{"formula": "rearranged form of bare monoclinic HfO2(001), then modified (O replaced by 2 F: 2.8 per nm²)", "case": "recoil ejection of HfF from the surface, kick along the outward normal to the group HfF as a whole with ligands that it shared with its neighbours, which has 4 Hf-O, 1 Hf-F and 1 F-Hf bonds to the surface and whose Hf lies 1.21 Å below the highest atom, 1.06 nm² cell at 0 K, one trajectory after a recoil of 21.16 eV, the departing fragment being the kicked atoms with any ligands that hung on them, less any that have broken away", "xc": "r2SCAN molecular dynamics", "magnetic moment within the departing fragment's atomic spheres at 13.07 fs [μ_B]": 0.00, "magnetic moment within the departing fragment's atomic spheres at 23.72 fs [μ_B]": 0.00, "magnetic moment within the departing fragment's atomic spheres at 37.65 fs [μ_B]": 0.00, "magnetic moment within the departing fragment's atomic spheres at 52.64 fs [μ_B]": 0.00, "magnetic moment within the departing fragment's atomic spheres at 69.54 fs [μ_B]": 0.00, "magnetic moment within the departing fragment's atomic spheres at 90.71 fs [μ_B]": 0.00}